Calculated properties

compound; system; method; ZPE [eV]
gaseous Ni(CO)2(PMe3)⁻; doublet, anion of: dicarbonyl(trimethylphosphine)nickel; ωB97X-D3(BJ); 3.532